Computed values

zinc-blende GeSi (F-43m), S on Ge's site, ordered model, neutral; HSE06 (partly with r²SCAN force constants) + T-matrix and Boltzmann transport (remark: the same calculation in r2SCAN missed its lab check; rough, as its electronic state depends on the k-points; the real, disordered material conducts heat much less well; rough, as a distortion around the defect is nearly unstable; the force constants are rough); threshold defect concentration (lowering the lattice thermal conductivity at 300 K by 10%): 3.2e+17 cm⁻³; threshold defect concentration (lowering the lattice thermal conductivity at 300 K by 50%): 8.6e+18 cm⁻³
α-cristobalite SiO2(101) with 4.9 single silanols per nm², C atom (in C6H8Ir; bonded to H, 2 C and Ir; one of 4 alike) of the adsorbed product of the step O-H* + Ir(MeCp)(chd) → O-Ir(chd)* + MeCpH (chd = 1,3-cyclohexadiene), coverage 0.61 per nm²; r²SCAN ΔSCF on r²SCAN+rVV10 geometries (remark: not checked against measurements; the product may have lower forms); core-level C 1s binding-energy shift (relative to C bonded to H, 2 C and Ir in gaseous Ir(MeCp)(chd), a mean over 2 such atoms): 0.73 eV; initial-state part of the C 1s shift (relative to C bonded to H, 2 C and Ir in gaseous Ir(MeCp)(chd), a mean over 2 such atoms): 1.07 eV; final-state (screening) part of the C 1s shift (relative to C bonded to H, 2 C and Ir in gaseous Ir(MeCp)(chd), a mean over 2 such atoms): -0.34 eV
In at the bcc Mo Σ3(110) twist grain boundary, one solute per 0.84 nm² of boundary area; RPBE (remark: only its sign in r2SCAN was checked against measurements); Rice-Wang change in the work of separation per solute atom (negative if embrittling) (solute left where the cleavage finds it): -2.05 eV
ordered Hf$_{0.5}$Zr$_{0.5}$O$_2$ (No. 7), O vacancy neighboring a Ga dopant on a Hf site ($\mathrm{V_{O}}$–$\mathrm{Ga_{Hf}}$), polar orthorhombic phase, Hf and Zr in alternate (001) planes, charge 0, spin 1/2, on the O site with 2 Hf and 1 Zr at a mean 2.11 Å, about C1 symmetry, nucleus: O with 1 Hf at 2.03 Å and 2 Zr at 2.04 to 2.13 Å, 2.75 Å from the atom with the most spin; r²SCAN on HSE06 geometries (remark: this charge is never the stable one); quadrupole coupling eQVzz/h of ¹⁷O: -1.13 MHz; net spin on the atom (in its Voronoi cell): 0.042 electrons
4H-SiC, Si vacancy neighboring a S dopant on a C site ($\mathrm{V_{Si}}$–$\mathrm{S_{C}}$), 4H polytype, charge 0, spin 1, on the hexagonal site of C and the hexagonal site of Si, about Cs symmetry, nucleus: Si with 4 C at 1.83 to 1.91 Å, 1.83 Å from the atom with the most spin, mean of 2 alike, the lower in isotropic coupling's size of 2 such; r²SCAN on HSE06 geometries (remark: the isotropic part lacks core polarization); isotropic ²⁹Si hyperfine coupling a: 11.8 MHz; axial ²⁹Si hyperfine coupling b (A∥ = a + 2b): -0.41 MHz
amorphous In-Ga-Zn oxide (In:Ga:Zn = 3:1:1), O atom (neighbours Ga at 1.89 Å (which has 5 O), Zn at 2.00 Å (4 O), In at 2.09 Å (6 O)), defect-free, quenched sample 6, 1 eV broadening, energy scale calibrated to ZnO's measured peak; r²SCAN with half a core hole (remark: not checked against measurements; a learned potential made the glass); peak cross-section of the O K-edge absorption (1st of 3 peaks): 0.91 Mb; peak cross-section of the O K-edge absorption (2nd of 3 peaks): 1.04 Mb; peak cross-section of the O K-edge absorption (3rd of 3 peaks): 0.49 Mb
amorphous mixed oxide of indium, gallium and zinc in the atomic proportions 1:4:1, O atom (neighbours Ga at 1.90 Å (which has 4 O), Ga at 1.93 Å (5 O), Ga at 2.01 Å (5 O), Zn at 2.05 Å (4 O); 2.34 Å from the defect) at an O vacancy (charge 0; the missing O was bonded to 1 In, 1 Ga and 2 Zn; nearest metals Zn at 1.7 Å, In at 1.7 Å, Zn at 1.8 Å, Ga at 2.4 Å and Ga at 3.6 Å); r2SCAN (remark: not checked against measurements; a learned potential made the glass; with the core hole its sign may differ); initial-state O 1s binding-energy shift (relative to its element's mean in the defect-free film): 0.99 eV; initial-state O 1s binding-energy shift (relative to the same atom without the defect): 0.59 eV
Si$_3$N$_4$/Al$_{0.25}$Ga$_{0.75}$N system (polar Al$_{0.25}$Ga$_{0.75}$N orientations), Si atom (bonded to 3 N at 1.70 to 1.77 Å and 1 Se at 2.30 Å; bonded to the added Se; 2.1 Å into the amorphous Si3N4 from the interface at the metal face (0001) of Al0.25Ga0.75N) at an N dangling bond (backed by two Si and one Al) with Se in place of the N (charge +2; 1.4 Å into the amorphous Si3N4 from the interface at the metal face (0001) of Al0.25Ga0.75N) in a stack; r²SCAN ΔSCF on HSE06 geometries (remark: atoms' shifts narrowly missed their lab check; one small model of the interface; includes a wider rearrangement of the stack; its carriers may lie in a trap of the stack's own; a bond of the stack has broken; the frozen core made Si's shifts 12% too large in test molecules); core-level Si 2p binding-energy shift (relative to the mean line inside the amorphous Si3N4 without the defect): 0.44 eV
rhombohedral LiNbO$_3$ (No. 161), Rh dopant on a Nb site ($\mathrm{Rh_{Nb}}$); DD-RSH-CAM (remark: less sure for a partly filled d or f shell); transition level above valence band (+1/-1): 2.64 eV; transition level below conduction band (+1/-1): 3.56 eV; transition level above valence band (-1/-2): 2.77 eV; transition level below conduction band (-1/-2): 3.43 eV
amorphous mixed oxide of indium, gallium and zinc in the atomic proportions 4:1:1, O atom (neighbours In at 2.09 Å (which has 4 O), In at 2.14 Å (5 O), In at 2.19 Å (5 O), In at 2.29 Å (6 O); 2.28 Å from the defect) at an O vacancy (charge +2; the missing O was bonded to 4 In; nearest metals In at 2.2 Å, In at 2.4 Å, In at 2.5 Å, In at 2.7 Å and In at 3.6 Å), smeared by 1 eV, energy axis anchored to the peak position measured for ZnO; r²SCAN with a full core hole (remark: such values missed their lab check; a learned potential made the glass); onset of the O K-edge absorption (where the cross-section reaches 0.25 Mb): 531.84 eV; centroid of the O K-edge absorption (over 528 to 548 eV): 538.34 eV; peak energy of the O K-edge absorption (1st of 2 peaks): 533.6 eV; peak energy of the O K-edge absorption (2nd of 2 peaks): 540.1 eV
H$_2$F$_3$⁻-mediated Si–N bond scission in the SiCN model cluster Si(CH$_3$)(NH$_2$)$_2$-NHSiH$_3$ in water, 3 added explicit waters, c(etchant) = 1 mol/L, along the associative path; ωB97M-V/SMD//B3LYP-D4 (remark: this method missed its lab check; probably overstates the barrier, as another protonated group would leave first; ωB97M-V's Si-N barriers are far below those from measured etch rates); Gibbs energy barrier at 25 °C (largest rise from the reactants or any minimum reached first): 35.5 kJ/mol; log10 of the Eyring rate per bond in s⁻¹ (25 °C, 1 mol/L of etchant): 6.6
zinc-blende BN, interstitial Ta atom ($\mathrm{Ta_{i}}$); HSE06 (remark: a lower state may be missing; not converged with the cell's size; the guest may have taken a host atom's site; this method missed its lab check on levels); emission width at 300 K (hole capture at charge 0): 0.63 eV
H abstraction from CH$_3$CH$_2$I* forming CH$_2$CH$_2$I* and H* on Rh(111) functionalized with 1.9 acac per nm², 1.57 nm² cell, acac: acetylacetonate; r²SCAN+rVV10//rev-vdW-DF2 (remark: the same calculation in rev-vdW-DF2 missed its lab check on clean surfaces' barriers; the slab's lower magnetic state isn't used); activation barrier from the adsorbed reactant: 0.89 eV
amorphous InGaZnO$_4$ surface model (OH coverage = 6.9 nm⁻²), band of the O-H stretch of hydrogen-bonded OH bonded to Ga and In (one mode per cell) at the reacting site before the step O-ZrCl3* + H2O → O-ZrCl2(OH)* + HCl (earlier: ZrCl4 binds at O-H and loses Cl as HCl), 1.2 nm² supercell; PBEsol (remark: not checked against measurements; one small patch, and a learned potential made the glass; other bonds also changed, which the equation doesn't show; rough, from few k-points); infrared intensity (per cell, summed over both in-plane directions): 2200 km/mol
Si at the Σ = 5 (310)[001] symmetric tilt grain boundary in bcc W, interstitial segregant, 1.26 atoms/nm² of boundary; LAK + Landauer transport (remark: the same calculation in r2SCAN missed its lab check on pure metals' clean boundaries; may not be converged); specific resistance added to the clean boundary's: 0.050 fΩ m²; specific resistance: 1.33 fΩ m²; mean electron reflection probability: 50.5 %; Landauer conductance per area: 0.3787 ×10¹⁵ S/m²
amorphous gallium zinc oxide with an atomic Ga:Zn ratio of 2:1, Zn atom (with a share of the trapped electrons; neighbours O at 1.99 and 2.04 Å; nearest metal Zn at 2.38 Å; 2.75 Å from the defect) at interstitial H (charge -1; as a hydroxyl; nearest metals Ga at 2.4 Å, Zn at 2.6 Å, Zn at 2.7 Å, Zn at 3.1 Å and Ga at 3.2 Å); HSE06 ΔSCF on r²SCAN geometries (remark: not checked against measurements; a learned potential made the glass; metals trap two of the electrons; without the cell's charged background, about 0.2 eV higher per unit of positive charge); core-level Zn 2p binding-energy shift (relative to its element's mean in the defect-free film): -0.02 eV